DFT results

| Compound | Symmetry | System | Functional | Remark | Result |
|---|---|---|---|---|---|
| Ca2FeO3Br | P4/nmm | - | PBEsol+DMFT | not the ground state | largest lasting moment of a d shell in the paramagnet 4.612 μB; largest instantaneous moment of a d shell 4.647 μB |
| AuSeO3 | P21/m | - | GGA-PBEsol | - | density 8.070 g/cm³; mean distance to the nearest neighbour 1.865 Å; lattice constant a 5.742 Å; lattice constant b 7.049 Å; lattice constant c 6.746 Å; β of the conventional cell 102.5 ° |
| H8Co3P2O12 | P21/c | - | GGA-PBEsol | - | net moment 0.36 μB per atom |
| CaIn2SnO6 | R-3 | - | HSE | - | calculated smallest direct gap 3.894 eV |
| UCu5 | F-43m | - | GGA-PBEsol | - | energy of formation 0.18 eV per atom |
| V4InC2As | P-6m2 | - | PBEsol+DMFT | - | calculated band gap 0.00 eV |
| Pb3ZnS4 | Pmm2 | - | MS0 | doubtful: it includes the strain energy of another functional's geometry | energy of formation -0.46 eV per atom |
| Fe2S3N | C2/m | C2/m atomic arrangement with 0% mixed pairs | GGA-PBEsol | - | volume 12.3 Å³ per atom |